With DFT-r2SCAN, we obtain for Sc4Ru7Ge6 in Im-3m a volumetric mass density of 8.24 g/cm³, an E_compound − E_competing phases of 12 meV per atom, a crystal binding energy relative to isolated atoms of 5.56 eV atom⁻¹ and an electronic density of states at the Fermi level N(EF) of 0.67 per eV per atom.
With DFT-r2SCAN, we obtain for tetragonal Gd4Ag9In3 in I4/mmm, no. 139 a volumetric mass density of 9.47 g/cm³, an E_compound − E_competing phases of 10 meV per atom, a crystal binding energy relative to isolated atoms of 3.39 eV atom⁻¹ and an electronic density of states at the Fermi level N(EF) of 0.41 per eV per atom.
Calculations on Cs2AgF6 in I4/mmm with DFT-r2SCAN yield a volumetric mass density of 4.36 g/cm³ and a crystal binding energy relative to isolated atoms of 3.09 eV atom⁻¹.
With DFT-r2SCAN, we obtain for Ba3MnFe2O9 in P63mc a volumetric mass density of 6.33 g/cm³, an E_compound − E_competing phases of 8 meV per atom and a crystal binding energy relative to isolated atoms of 5.32 eV atom⁻¹.
With DFT-PBE, we obtain for K3Mn2Ge2O8 in C2 a volumetric mass density of 3.19 g/cm³, an E_compound − E_competing phases of 64 meV per atom, a crystal binding energy relative to isolated atoms of 4.49 eV atom⁻¹ and an electronic density of states at the Fermi level N(EF) of 0.53 per eV per atom.
With DFT-r2SCAN, we obtain for rhombohedral CsCd3ScS5 in R3m, no. 160 a volumetric mass density of 4.36 g/cm³, an E_compound − E_competing phases of 41 meV per atom and a crystal binding energy relative to isolated atoms of 3.51 eV atom⁻¹.
With r2SCAN+rVV10, we obtain for monoclinic SrBiCuOSe2 in P21/m, no. 11 a volumetric mass density of 6.89 g/cm³, an E_compound − E_competing phases of 0 meV per atom and a crystal binding energy relative to isolated atoms of 4.14 eV atom⁻¹.
When Te2Cl (Pnma) is measured, the density is 5.08 g/cm³ (single crystal, X-ray density, X-ray diffraction). With DFT-r2SCAN, we obtain for orthorhombic Te2Cl in Pnma, no. 62 a volumetric mass density of 4.87 g/cm³, an E_compound − E_competing phases of 16 meV per atom and a crystal binding energy relative to isolated atoms of 2.25 eV atom⁻¹.
With r2SCAN+rVV10, we obtain for monoclinic NiS4 in P2/m, no. 10 a volumetric mass density of 3.57 g/cm³, an E_compound − E_competing phases of 95 meV per atom, a crystal binding energy relative to isolated atoms of 3.62 eV atom⁻¹ and an electronic density of states at the Fermi level N(EF) of 0.26 per eV per atom.
Calculations on rhombohedral Zr2Fe3Co in R-3m, no. 166 with DFT-PBE yield a volumetric mass density of 8.03 g/cm³, an E_compound − E_competing phases of 11 meV per atom, a crystal binding energy relative to isolated atoms of 5.65 eV atom⁻¹ and an electronic density of states at the Fermi level N(EF) of 0.79 per eV per atom.
As measured, NaVO3 (C2/c) has a density of 2.91 g/cm³ (α, monoclinic, single crystal, calculated from measured cell, X-ray density). Calculations on α-NaVO3 with r2SCAN+rVV10 yield a volumetric mass density of 3.01 g/cm³, an E_compound − E_competing phases of -57 meV per atom and a crystal binding energy relative to isolated atoms of 5.44 eV atom⁻¹.
With DFT-PBE, we obtain for RaTaCl7 in P312 a volumetric mass density of 3.08 g/cm³ and a crystal binding energy relative to isolated atoms of 3.90 eV atom⁻¹.
When NaClO4 (Cmcm) is measured, the cohesive energy is 2.818 eV per atom. When NaClO4 (orthorhombic, Cmcm) is measured, the density is 2.499 g/cm³ (293 K). With DFT-r2SCAN, we obtain for tetragonal NaClO4 in I-42m, no. 121 a volumetric mass density of 2.59 g/cm³, an E_compound − E_competing phases of 70 meV per atom and a crystal binding energy relative to isolated atoms of 2.94 eV atom⁻¹.
Experiment gives TiN (Fm-3m) a density of 5.43 g/cm³ (face-centred cubic) and a cohesive energy of 305 kcal/mol. Calculations on rocksalt TiN in Fm-3m, no. 225 with DFT-r2SCAN yield a volumetric mass density of 5.42 g/cm³, a crystal binding energy relative to isolated atoms of 6.68 eV atom⁻¹ and an electronic density of states at the Fermi level N(EF) of 0.407 per eV per atom.
With DFT-r2SCAN, we obtain for hexagonal La5CAs3 in P63/mcm, no. 193 a volumetric mass density of 6.53 g/cm³, a crystal binding energy relative to isolated atoms of 5.21 eV atom⁻¹ and an electronic density of states at the Fermi level N(EF) of 0.63 per eV per atom.
Calculations on BaSi6ON8 in Pnnm with DFT-r2SCAN yield a volumetric mass density of 3.77 g/cm³ and a crystal binding energy relative to isolated atoms of 5.98 eV atom⁻¹.
With DFT-r2SCAN, we obtain for orthorhombic La2AlGe2 in Cmcm, no. 63 a volumetric mass density of 5.93 g/cm³, an E_compound − E_competing phases of 54 meV per atom, a crystal binding energy relative to isolated atoms of 4.65 eV atom⁻¹ and an electronic density of states at the Fermi level N(EF) of 0.43 per eV per atom.
With r2SCAN+rVV10, we obtain for Ba2Pb in Fm-3m a volumetric mass density of 5.36 g/cm³, an E_compound − E_competing phases of 75 meV per atom and a crystal binding energy relative to isolated atoms of 3.19 eV atom⁻¹.
With DFT-r2SCAN, we obtain for rhombohedral HfTi2Ni9 in R-3m, no. 166 a volumetric mass density of 9.41 g/cm³, an E_compound − E_competing phases of 18 meV per atom, a crystal binding energy relative to isolated atoms of 5.26 eV atom⁻¹ and an electronic density of states at the Fermi level N(EF) of 0.22 per eV per atom.
Calculations on cubic CeRh3 in Pm-3m, no. 221 with DFT-PBE yield a volumetric mass density of 11.14 g/cm³, an E_compound − E_competing phases of -66 meV per atom, a crystal binding energy relative to isolated atoms of 6.00 eV atom⁻¹ and an electronic density of states at the Fermi level N(EF) of 0.84 per eV per atom.
Experimentally, NaCaP3O9 (P-1) has a density of 2.865 g/cm³ (triclinic, crystalline polyphosphate fibre). With DFT-r2SCAN, we obtain for triclinic NaCaP3O9 in P-1, no. 2 a volumetric mass density of 2.86 g/cm³, an E_compound − E_competing phases of -1 meV per atom and a crystal binding energy relative to isolated atoms of 5.39 eV atom⁻¹.
Calculations on monoclinic ScTiO3 in Cc, no. 9 with r2SCAN+U yield a volumetric mass density of 4.16 g/cm³ and an E_compound − E_competing phases of 23 meV per atom.
Calculations on orthorhombic CsCu5S3 in Pmma, no. 51 with DFT-PBE yield a volumetric mass density of 5.22 g/cm³, an E_compound − E_competing phases of 35 meV per atom and a crystal binding energy relative to isolated atoms of 3.44 eV atom⁻¹.
As measured, SnCl2 (Pnma) has a density of 3.9 g/cm³ (orthorhombic) and a cohesive energy of 3.13 eV per atom (heats of formation). Calculations on cotunnite-type SnCl2 in Pnma with r2SCAN+rVV10 yield a volumetric mass density of 4.01 g/cm³, an E_compound − E_competing phases of -231 meV per atom and a crystal binding energy relative to isolated atoms of 3.25 eV atom⁻¹.